DFT results

- monoclinic ordered Al1.5Ga0.5O3 (space group Pc, #7), +2% uniaxial deformation along [010]: r2SCAN first-shell O bond distance (max.) 2.119 angstrom, mean strain normal to the load axis -0.431 %
- α-cadmium sulphate (space group Pmn21, #31), at p = 4 GPa: HSE06 theoretical band gap E_g 5.43 eV
- Ga3AlP2Sb2 (space group Cmm2), on the lattice of Ga3AlP2As2: r2SCAN mean nearest-neighbour (NN) spacing 2.363 angstrom, mean distance d_avg of the 4 nearest atoms from the Sb site 2.507 angstrom
- orthorhombic NbInSn (space group Cmcm, #63): PET-OMAD-S (machine-learned potential) lowest zone-center optical phonon frequency (negative if imaginary) 69.23 1/cm
- cubic MnNi7 (space group Fm-3m, #225), under biaxial strain of -0.75% in the (001) plane: MACE-MPA-0 (machine-learned potential) volume per atom 11.1 Å^3/atom
- orthorhombic HfTi2Au2NiAl3 (space group Amm2, #38): r2SCAN+rVV10 volume per atom 16.2 Å^3/atom
- hexagonal Zn2NiSi (space group P63/mmc, #194): r2SCAN DOS near E_F (about ±0.2 eV) 0.277 states/eV per atom
- monoclinic ZrWGe2Si2 (space group C2/m, #12): PBEsol incompressibility 154 GPa